compound & symmetry & case & theory & remark & result \\
\hline
YNi4Sb2 & P42/mnm & - & DFT-PBEsol & - & density of states within about 0.4 eV of the Fermi level 0.764 states/eV per atom \\
Ti₂Al₅ & P1̄ & neutral V_{Al} (site 1 of 3), supercell size: 28 atoms & hybrid DFT (HSE06) & - & density of states within about 0.4 eV of the Fermi level 0.463 states/eV per atom \\
Mn5Si3-type Y₅Si₃ & - & Hf_{Y} (8-fold site), 1/20 substitution & r2SCAN+SOC & - & density of states within about 0.4 eV of the Fermi level 0.595 states/eV per atom \\
Sr₅Ag₂In & Fmmm & - & HISS & - & density of states within about 0.4 eV of the Fermi level 0.606 states/eV per atom \\
hexagonal Fe₃Ge & - & Ni_{Fe}, 1/18 substitution & DFT (r2SCAN) & - & density of states within about 0.4 eV of the Fermi level 0.552 states/eV per atom; spin polarisation near the Fermi level -23.33 %; net spin moment of the cell 41.29 μB; largest spin moment on one atom 2.537 μB \\
ScNi₂Pt₃ & Cmmm & - & DFT-PBEsol & - & density of states within about 0.4 eV of the Fermi level 0.944 states/eV per atom \\
Ba2Ir2BGe2 & C2/m & neutral B vacancy, 28-atom cell & DFT (r2SCAN) & - & density of states within about 0.4 eV of the Fermi level 0.334 states/eV per atom \\
W₂NiB₂ & Immm & - & SOGGA11 & - & density of states within about 0.4 eV of the Fermi level 0.324 states/eV per atom \\
La₃Ru₂ & R3̄c & K_{La}, 1/18 substitution & DFT-PBEsol & - & density of states within about 0.4 eV of the Fermi level 0.670 states/eV per atom \\
CuPtF₆ & P3̄1c & neutral Ptᵢ, supercell size: 48 atoms & DFT-PBEsol & - & density of states within about 0.4 eV of the Fermi level 0.406 states/eV per atom; spin polarisation near the Fermi level -58.71 %; net spin moment of the cell 5.783 μB; largest spin moment on one atom 1.097 μB \\
TiNb₂WAl₁₂ & Cmm2 & neutral Hᵢ, supercell size: 48 atoms & DFT (LDA) & - & density of states within about 0.4 eV of the Fermi level 0.234 states/eV per atom \\
NiAl₈ & I4/mmm & Sn_{Al} (next to 11 Al and 1 Ni), 1/24 substitution & WC & - & density of states within about 0.4 eV of the Fermi level 0.396 states/eV per atom \\
L21 MnCo₂Si & - & In_{Mn}, 1/8 substitution & hybrid DFT (HSE06) & - & density of states within about 0.4 eV of the Fermi level 0.279 states/eV per atom; spin polarisation near the Fermi level 11.27 %; net spin moment of the cell 39.42 μB; largest spin moment on one atom 3.552 μB \\
Ni₃GeSe₄ & I4̄2m & neutral Se_{Ge}, supercell size: 32 atoms & mBEEF & - & density of states within about 0.4 eV of the Fermi level 0.755 states/eV per atom \\
Sc₃InS & R3̄m & - & r2SCAN+D3(BJ) & - & density of states within about 0.4 eV of the Fermi level 0.568 states/eV per atom \\
Mn4PdNi5 & Pmmm & - & DFT (r2SCAN) & doubtful: it relaxed to a cell whose proportions differ from the given one's by over 8% & density of states within about 0.4 eV of the Fermi level 0.568 states/eV per atom; spin polarisation near the Fermi level -48.22 %; highest zone-centre vibration of the computed cell 272.7 cm⁻¹; largest spin moment on one atom 3.836 μB \\
IrNi₆Cu & P4/mmm & Mn_{Ir}, 1/4 substitution & DFT-PBEsol & - & density of states within about 0.4 eV of the Fermi level 1.447 states/eV per atom; spin polarisation near the Fermi level -20.29 %; net spin moment of the cell 14.22 μB; largest spin moment on one atom 3.183 μB \\
zirconium ditelluride & C2/m & Bi_{Te}, 1/24 substitution & HSE06+D3(BJ) & - & density of states within about 0.4 eV of the Fermi level 0.249 states/eV per atom \\
MgAu₆ & P4/mmm & - & SCAN+rVV10 & - & density of states within about 0.4 eV of the Fermi level 0.270 states/eV per atom \\
pentatitanium trisilicide & P6₃/mcm & Bi_{Ti} (8-fold site), 1/30 substitution & hybrid DFT (HSE06) & - & density of states within about 0.4 eV of the Fermi level 0.458 states/eV per atom \\
Zr₄C₂SbS & P6̄m2 & neutral V_{Zr} (site 2 of 2), supercell size: 32 atoms & DFT (LDA) & - & density of states within about 0.4 eV of the Fermi level 0.382 states/eV per atom \\
Nb2C & P-3m1 & Mg substituting for Nb, 1 in 18 & DFT-PBEsol & - & density of states within about 0.4 eV of the Fermi level 0.516 states/eV per atom \\
Sr7CaSb2As2 & Imma & far pair & rev-vdW-DF2 & - & density of states within about 0.4 eV of the Fermi level 0.500 states/eV per atom \\
TaIr₂ & Pnma & Nb_{Ta}, 1/8 substitution & DFT-PBEsol & - & density of states within about 0.4 eV of the Fermi level 0.568 states/eV per atom \\